compound, space group, system, functional, defect pairing energy (negative when pairing is favourable) [eV]
CrMg5Si6O18, Ima2, far pair, SevenNet-0 (machine-learned potential), 0.334
Rh8ReNb7, Fmmm, close pair, CHGNet 0.3.0 (machine-learned potential), 0.212